crystal & space group & system & method & result \\
\hline
NbSiAs & P4/nmm & - & DFT-r2SCAN & density of electronic states g(E) within roughly 0.2 eV on either side of the Fermi level 0.185 states/eV per atom \\
Cs$_2$SnGeCl$_6$ & P4/mmm & - & WC & calculated E$_{gap}$ 0.21 eV \\
PbZr$_3$O$_4$F$_6$ & Fm$\bar{3}$m & -0.75% biaxial strain in the (001) plane & DFT-PBEsol & strain energy 1.262 meV/atom; mean in-plane stress σ$_∥$ (positive = tensile) -1.946 GPa \\
PbZrO3 & Amm2 & - & DFT-r2SCAN & maximum first-shell bond length around zirconium 2.218 Å \\
Ba3HfTi2O9 & Amm2 & +2% uniaxial strain along [001] & MACE-MPA-0 (machine-learned potential) & strain energy 2.461 meV/atom; uniaxial stress (tension positive) 2.720 GPa \\
1T-platinum diselenide & - & - & DFT-r2SCAN & density of electronic states g(E) within roughly 0.2 eV on either side of the Fermi level 0.195 states/eV per atom \\
Sn5S7Se3 & P3m1 & P3m1 order with 20% unlike pairs & PBE+D3(BJ) & energy per atom referenced to the P3m1-ordered phase with 30% unlike pairs 0.269 meV/atom \\
Sr$_3$Hf$_2$ZrO$_9$ & P4/mmm & - & DFT-PBEsol & electron effective mass m* 0.50 m_e \\
GaAlP$_2$ & R3m & +1.5% uniaxial strain along [1-100] & GFN1-xTB (tight binding) & strain energy 1.558 meV/atom; uniaxial stress (tension positive) 1.523 GPa \\
Pb$_5$SSe$_4$ & R$\bar{3}$m & - & PET-OMat-S (machine-learned potential) & elastic stiffness coefficient c$_{44}$ 36.93 GPa \\
ZnGaS$_2$Cl & P2/m & at 3 GPa & DFT-PBE & maximum first-shell bond length around chlorine 2.625 Å; ΔV/V$_0$ -6.705 % \\
As$_2$Sb$_2$SeTe$_5$ & Pm & - & HSE06@PBE & calculated minimum vertical band gap 0.669 eV \\
Y$_2$CoGa$_8$ & P4/mmm & +2.4% biaxial strain in the (110) plane & DFT (LDA) & strain perpendicular to the (110) plane -1.309 % \\
rock-salt CaSe & Fm-3m & +1.2% uniaxial strain along [111] & DFT-PBEsol & cell volume per atom 25.5 Å3/atom \\
Co$_{2}$GdKO$_{6}$ & P4/mmm & - & DFT-PBEsol & enthalpy of formation -1.68 eV per atom \\
Ga$_5$Al$_3$Se$_8$ & P3m1 & +2.25% shear strain between [1-100] and [0001] & HSE06@PBE & calculated E$_{gap}$ 1.59 eV \\